Computed values

V2MoSe6 (C2/m), 2D slab, 2-layer by rVV10 -> work function 5.33 eV
CaScAu4, (110) film, about 10 Å thick, with Ag for the outermost Au by GGA-PBEsol -> work function 3.57 eV
PdNi2Zn3, (110) film, about 8 Å thick by HSE06 (remark: doubtful) -> work function 4.29 eV
Mg8La, (110) film, about 14 Å thick ({100} on the underlying cubic axes), with Ca for the outermost Mg by GGA-PBEsol -> work function 3.09 eV
ScCo2ZnGe2(11-20) slab (P-3m1), 4.0 Å slab by r²SCAN -> work function 4.52 eV
K2AlF6, (10-10)-oriented film, approximately 10 Å thick, indexed in the ordered unit cell, with Cs on the outermost K sites by LDA -> work function 7.02 eV
Au2Cu, (001)-oriented film, ~11 Å thick, outermost Au replaced by Zn by OFR2 -> work function 3.73 eV
Y2AuSi2, (100)-oriented film, ca. 10 Å thick, in the ordered crystal's own setting by MS0 -> work function 3.00 eV
PtPdCu2 (Fm-3m), (110) surface, 4.2 Å film by r2SCAN+SOC -> work function 5.15 eV
niobium tetratelluride(1 0 0) slab (P4/mcc), 6.5 Å slab by r²SCAN (remark: doubtful) -> work function 4.66 eV
LaRuSn3(1 0 0) slab (I4mm), 9.5 Å slab by r2SCAN+SOC -> work function 4.19 eV
Sc4Pt2Ag (R-3m), (0001) surface, 14.8 Å film by r²SCAN -> work function 2.71 eV
MgZr5Zn4(1 0 1) slab (P4/mmm), 6.5 Å slab by r2SCAN+SOC -> work function 3.93 eV
TaWN(11-20) slab (P3m1), 6.1 Å slab by r²SCAN -> work function 3.64 eV
Pd6Cu2Ge(10-10) slab (P-62m), 18.8 Å slab by HSE06 -> work function 4.63 eV
Ni2AgIn2, (0001)-oriented film, approximately 10 Å thick, indexed in the ordered unit cell, with Pd on the outermost In sites by HSEsol+SOC -> work function 4.17 eV
CrIr2, (001) film, about 8 Å thick ({0001} on the underlying hexagonal axes) by SCAN+rVV10 -> work function 5.42 eV
TaRh2Al(1 0 0) slab (I4/mmm), 10.1 Å slab by mBEEF -> work function 4.73 eV
Hf3CoGe2(1 0 0) slab (Pnma), 5.3 Å slab by HSE06 -> work function 4.19 eV
SrAu2ZnGa (I-4m2), (100) surface, 12.9 Å film by r²SCAN -> work function 3.62 eV
Zr4PtCu, (100)-oriented film, ~10 Å thick, outermost Zr replaced by Ti by HSE06 -> work function 3.62 eV
NbP2 (C2/m), (010) surface, 6.5 Å film by GGA-PBEsol (remark: doubtful) -> work function 4.60 eV
Ti3In(1 1 0) slab (Fm-3m), 9.3 Å slab by PBEsol+SOC (remark: doubtful: the cells may differ in a second way, such as a distortion that only some of them made, so their differences needn't come from the stated change) -> work function 3.87 eV
Ca2YZn3(1 1 0) slab (P4/mmm), 5.0 Å slab by HSE06 -> work function 3.08 eV